With r2SCAN+SOC, we obtain for FeNi9Ge2 in P4/mmm a magneto-crystalline anisotropy energy density K_MCA of -0.061 MJ/m³ and a magneto-crystalline anisotropy energy E_MCA of -0.0084 meV per magnetic atom.
With r2SCAN+SOC, we obtain for monoclinic C12H8MnN2O4 in C2/c a magneto-crystalline anisotropy energy density K_MCA of 0.0013 MJ/m³ and a magneto-crystalline anisotropy energy E_MCA of 0.0021 meV per magnetic atom.
With r2SCAN+SOC, we obtain for CaMnOS in Pnma a magneto-crystalline anisotropy energy density K_MCA of 0.0099 MJ/m³ and a magneto-crystalline anisotropy energy E_MCA of 0.0045 meV per magnetic atom.
Calculations on tetragonal NbNiIrAl in I-4m2 with r2SCAN+SOC yield a magneto-crystalline anisotropy energy density K_MCA of -0.13 MJ/m³ and a magneto-crystalline anisotropy energy E_MCA of -0.047 meV per magnetic atom.
With r2SCAN+SOC, we obtain for tetragonal MgZr3Co2 in P4/mmm a magneto-crystalline anisotropy energy density K_MCA of 0.25 MJ/m³ and a magneto-crystalline anisotropy energy E_MCA of 0.088 meV per magnetic atom.
Calculations on tetragonal Mn3Pd12Sb in P4/mmm with r2SCAN+SOC yield a magneto-crystalline anisotropy energy density K_MCA of -0.11 MJ/m³ and a magneto-crystalline anisotropy energy E_MCA of -0.055 meV per magnetic atom.
With r2SCAN+SOC, we obtain for rhombohedral Sc4Co2NiGa in R-3m a magneto-crystalline anisotropy energy density K_MCA of 0.029 MJ/m³ and a magneto-crystalline anisotropy energy E_MCA of 0.0080 meV per magnetic atom.
With r2SCAN+SOC, we obtain for Mn(N2H4)(SO4) in Pccn a magneto-crystalline anisotropy energy density K_MCA of 0.0029 MJ/m³ and a magneto-crystalline anisotropy energy E_MCA of 0.0020 meV per magnetic atom.
Calculations on hexagonal Hf6MnSi2 in P-62m with r2SCAN+SOC yield a magneto-crystalline anisotropy energy density K_MCA of -1.06 MJ/m³ and a magneto-crystalline anisotropy energy E_MCA of -1.1 meV per magnetic atom.
With r2SCAN+SOC, we obtain for monoclinic CoPtGe in P21/m a magneto-crystalline anisotropy energy density K_MCA of 1.03 MJ/m³, a magneto-crystalline anisotropy energy E_MCA of 0.27 meV per magnetic atom, an anisotropy field of 6.5 T, a hardness parameter κ of 2.84 and an upper bound on (BH)_max of 32 kJ/m³.
With r2SCAN+SOC, we obtain for AgMnF4 in P21/c a magneto-crystalline anisotropy energy density K_MCA of 0.33 MJ/m³, a magneto-crystalline anisotropy energy E_MCA of 0.16 meV per magnetic atom, an anisotropy field of 1.4 T, a hardness parameter κ of 1.08 and an upper bound on (BH)_max of 71 kJ/m³.
Calculations on rhombohedral La3MnFe8 in R3m with r2SCAN+SOC yield a magneto-crystalline anisotropy energy density K_MCA of 0.41 MJ/m³, a magneto-crystalline anisotropy energy E_MCA of 0.057 meV per magnetic atom, an anisotropy field of 0.82 T, a hardness parameter κ of 0.57 and an upper bound on (BH)_max of 319 kJ/m³.
Calculations on triclinic Ba2V3F12 in P-1 with r2SCAN+SOC yield a magneto-crystalline anisotropy energy density K_MCA of 0.016 MJ/m³ and a magneto-crystalline anisotropy energy E_MCA of 0.0078 meV per magnetic atom.
With r2SCAN+SOC, we obtain for GdScCCl2 in P3m1 a magneto-crystalline anisotropy energy density K_MCA of -0.52 MJ/m³ and a magneto-crystalline anisotropy energy E_MCA of -0.33 meV per magnetic atom.
Calculations on tetragonal Fe4AgAl5 in P4/mmm with r2SCAN+SOC yield a magneto-crystalline anisotropy energy density K_MCA of 0.31 MJ/m³ and a magneto-crystalline anisotropy energy E_MCA of 0.062 meV per magnetic atom.
Calculations on monoclinic Zr2Cr2Ge2C in C2/m with r2SCAN+SOC yield a magneto-crystalline anisotropy energy density K_MCA of 0.046 MJ/m³ and a magneto-crystalline anisotropy energy E_MCA of 0.015 meV per magnetic atom.
With r2SCAN+SOC, we obtain for Fe13Co3 in P4/mmm a magneto-crystalline anisotropy energy density K_MCA of -0.026 MJ/m³ and a magneto-crystalline anisotropy energy E_MCA of -0.0019 meV per magnetic atom.
With r2SCAN+SOC, we obtain for orthorhombic FeIrB in Fdd2 a magneto-crystalline anisotropy energy density K_MCA of 0.52 MJ/m³, a magneto-crystalline anisotropy energy E_MCA of 0.11 meV per magnetic atom, an anisotropy field of 1.3 T, a hardness parameter κ of 0.83 and an upper bound on (BH)_max of 186 kJ/m³.
Calculations on orthorhombic V6WFe5 in Immm with r2SCAN+SOC yield a magneto-crystalline anisotropy energy density K_MCA of 0.23 MJ/m³, a magneto-crystalline anisotropy energy E_MCA of 0.020 meV per magnetic atom, an anisotropy field of 2.1 T, a hardness parameter κ of 2.00 and an upper bound on (BH)_max of 14 kJ/m³.
Calculations on orthorhombic SrCoZn in Imma with r2SCAN+SOC yield a magneto-crystalline anisotropy energy density K_MCA of 0.12 MJ/m³, a magneto-crystalline anisotropy energy E_MCA of 0.044 meV per magnetic atom, an anisotropy field of 1.3 T, a hardness parameter κ of 1.66 and an upper bound on (BH)_max of 11 kJ/m³.
Calculations on NbVGa in Imma with r2SCAN+SOC yield a magneto-crystalline anisotropy energy density K_MCA of 0.019 MJ/m³ and a magneto-crystalline anisotropy energy E_MCA of 0.0055 meV per magnetic atom.
Calculations on Ni15ZnAl4 in P4/mmm with r2SCAN+SOC yield a magneto-crystalline anisotropy energy density K_MCA of 0.012 MJ/m³ and a magneto-crystalline anisotropy energy E_MCA of 0.0011 meV per magnetic atom.
Calculations on cubic ScCoRuAl in F-43m with r2SCAN+SOC yield a magneto-crystalline anisotropy energy density K_MCA of 0.33 MJ/m³ and a magneto-crystalline anisotropy energy E_MCA of 0.12 meV per magnetic atom.
Calculations on rhombohedral MnCo4Ga3 in R-3m with r2SCAN+SOC yield a magneto-crystalline anisotropy energy density K_MCA of 0.14 MJ/m³ and a magneto-crystalline anisotropy energy E_MCA of 0.016 meV per magnetic atom.
Calculations on orthorhombic Sc2Fe5C4 in Fmmm with r2SCAN+SOC yield a magneto-crystalline anisotropy energy density K_MCA of 0.25 MJ/m³, a magneto-crystalline anisotropy energy E_MCA of 0.035 meV per magnetic atom, an anisotropy field of 1.6 T, a hardness parameter κ of 1.46 and an upper bound on (BH)_max of 30 kJ/m³.
Calculations on rhombohedral Ta2Mn3Ir in R-3m with r2SCAN+SOC yield a magneto-crystalline anisotropy energy density K_MCA of 0.24 MJ/m³ and a magneto-crystalline anisotropy energy E_MCA of 0.044 meV per magnetic atom.
Calculations on orthorhombic LaCoRu2B2 in Cmmm with r2SCAN+SOC yield a magneto-crystalline anisotropy energy density K_MCA of 0.071 MJ/m³ and a magneto-crystalline anisotropy energy E_MCA of 0.034 meV per magnetic atom.
With r2SCAN+SOC, we obtain for cubic Sr2HfTcO6 in Fm-3m a magneto-crystalline anisotropy energy density K_MCA of 0.14 MJ/m³ and a magneto-crystalline anisotropy energy E_MCA of 0.12 meV per magnetic atom.
Calculations on tetragonal ScFe2Si2 in I4/mmm with r2SCAN+SOC yield a magneto-crystalline anisotropy energy density K_MCA of -0.18 MJ/m³ and a magneto-crystalline anisotropy energy E_MCA of -0.041 meV per magnetic atom.
Calculations on orthorhombic CrCoAs2 in Pmn21 with r2SCAN+SOC yield a magneto-crystalline anisotropy energy density K_MCA of 0.12 MJ/m³, a magneto-crystalline anisotropy energy E_MCA of 0.024 meV per magnetic atom, an anisotropy field of 0.48 T, a hardness parameter κ of 0.61 and an upper bound on (BH)_max of 84 kJ/m³.
With r2SCAN+SOC, we obtain for rhombohedral CaReBr6 in R-3 a magneto-crystalline anisotropy energy density K_MCA of -1.22 MJ/m³ and a magneto-crystalline anisotropy energy E_MCA of -1.8 meV per magnetic atom.
With r2SCAN+SOC, we obtain for orthorhombic Ni3Ir in Pmm2 a magneto-crystalline anisotropy energy density K_MCA of 0.47 MJ/m³ and a magneto-crystalline anisotropy energy E_MCA of 0.034 meV per magnetic atom.